r2SCAN+rVV10 run on Cu2InAlO4 (space group P-3m1) finished: theoretical band gap = 1.03 eV
GGA-PBE run on MnTi2O4 (space group I-4m2), at the lattice parameters of MnCr2O4 finished: theoretical band gap = 0.00 eV
GGA-PBEsol run on W5Ge3 (space group P63/mcm) finished: theoretical band gap = 0.00 eV
PBEsol+D3(BJ) run on MgSiCSe (space group R3m), on the lattice of MgGeCSe (remark: doubtful: the gap is so narrow that the bands may be crossed or inverted) finished: theoretical band gap = 0.07 eV
HSE run on Al3InP4 (space group P-43m) finished: theoretical band gap = 2.45 eV
SCAN run on CrAl5 (space group P6322), under biaxial strain of +1.5% in the (0001) plane, other dimensions fixed finished: theoretical band gap = 0.00 eV
GGA-PBEsol run on PbSrHfTiO6 (space group Pmm2), at the lattice parameters of BaSrHfTiO6 finished: theoretical band gap = 2.40 eV
r²SCAN run on Mn3NiP (space group P4/mmm) (remark: not the ground state) finished: theoretical band gap = 0.00 eV
HSE03 run on Sc4GaN5 (space group Immm), at the lattice parameters of Sc4InN5 finished: theoretical band gap = 1.32 eV
r²SCAN run on TiRh (space group P4/mmm), +2.4% biaxial strain in the (001) plane finished: theoretical band gap = 0.00 eV [experiment: unstrained TiRh (phase not stated): band gap = 0 eV (a metal, no gap)]
LDA run on CoNi4Si10 (space group I4/mmm), -1% [100] uniaxial strain finished: theoretical band gap = 0.00 eV
GGA-PBEsol run on LuPO4 (space group P6222), on the lattice of CePO4 finished: theoretical band gap = 4.61 eV [experiment: unstrained LuPO4 (I41/amd): band gap = 8.27 eV (approximate)]